formula  symmetry  theory  ρλ along the worst axis [×10⁻¹⁶ Ω m²]
Sr2MgGeN  #123  r²SCAN  69.1
Co2PdZn8  #71  r²SCAN  24.7